Computed values

| formula | system | method | remark | tr(ε∞)/3 |
|---|---|---|---|---|
| t-Hf₀.₅Zr₀.₅O₂:Gd (P42/nmc) with 6.25% Gd on the cation sublattice and 1.56% charge-compensating V_O on the O sublattice | fully relaxed, single Hf₁₅Zr₁₅Gd₂O₆₃ SQS | PBEsol | not checked against measurements; the cell is held, and may deform if free | 5.31 |
| Y-Ta co-doped m-ZrO₂ (P21/c), 6.25 cat% Y and 6.25 cat% Ta | fully relaxed, single Zr₂₈Y₂Ta₂O₆₄ SQS | HSE06 | not checked against measurements | 4.50 |
| t-ZrO₂:Sb (P42/nmc) with 12.5% Sb on the cation sublattice and 3.12% charge-compensating V_O on the O sublattice | fully relaxed, single Zr₂₈Sb₄O₆₂ SQS | LDA | not checked against measurements; the tetragonal cell is distorted, and is tetragonal only on average | 5.80 |
| vacancy-compensated Bi-doped ZrO₂ (monoclinic, P21/c) with 18.8% Bi on cation sites and 4.69% vacancies on O sites | fully relaxed, single Zr₂₆Bi₆O₆₁ SQS | r2SCAN+rVV10 | not checked against measurements | 5.18 |
| HfO₂, tetragonal, S.G. P42/nmc, 6.25% of cation sites occupied by Ti | -3% biaxial strain relative to the polar phase's (111) plane, lowest-energy orientation for this phase, one Hf₃₀Ti₂O₆₄ SQS cell | r2SCAN+rVV10 | not checked against measurements; the tetragonal cell is distorted, and is tetragonal only on average | 4.70 |
| monoclinic (P21/c) Hf0.5Zr0.5O2 with La on 3.12% of the cation sites, Ga on 3.12% of the cation sites and compensating vacancies on 1.56% of the O sites | stress-free, one quasi-random Hf15Zr15LaGaO63 cell | LDA | not checked against measurements | 5.11 |
| Hf₀.₅Zr₀.₅O₂, tetragonal, S.G. P42/nmc, 12.5% of cation sites occupied by Ce | -2% biaxial strain relative to the polar phase's (111) plane, lowest-energy orientation for this phase, one Hf₁₄Zr₁₄Ce₄O₆₄ SQS cell | LDA | not checked against measurements | 5.76 |
| t-ZrO₂:Cr (P42/nmc) with 18.8% Cr on the cation sublattice and 4.69% charge-compensating V_O on the O sublattice | fully relaxed, single Zr₂₆Cr₆O₆₁ SQS | r2SCAN | not checked against measurements; the tetragonal cell is distorted, and is tetragonal only on average | 5.17 |
| Pca2_1 HfO₂:(La,Sc) with 6.25% La and 6.25% Sc on the cation sublattice and 3.12% charge-compensating V_O on the O sublattice | fully relaxed, single Hf₂₈La₂Sc₂O₆₂ SQS | r2SCAN | not checked against measurements | 4.67 |
| Zr-doped o-HfO₂ (Pca2₁) at 25% of the cation sites, with the dopants layered in successive adjacent cation planes perpendicular to b | supercell of Hf₂₄Zr₈O₆₄, σij = 0 for all components | r2SCAN | not checked against measurements | 4.79 |
| polar Pca2₁ HfO₂ containing Er on 6.25% of cation sites together with compensating O-site vacancies on 1.56% of O sites | fully relaxed, single Hf₃₀Er₂O₆₃ SQS | LDA | not checked against measurements | 5.09 |
| t-ZrO₂:Zn (P42/nmc) with 3.12% Zn on the cation sublattice and 1.56% charge-compensating V_O on the O sublattice | 0% biaxial strain relative to the polar phase's (001) plane, lowest-energy orientation for this phase, one Zr₃₁ZnO₆₃ SQS cell | r2SCAN | not checked against measurements | 5.00 |